DFT results

According to HSE06, alpha-lanthanum sulfide has a formation energy from the elements of -2.44 eV/atom. In the lab, it shows a formation enthalpy of -1184.1 kJ/mol (rhomb, 298 K).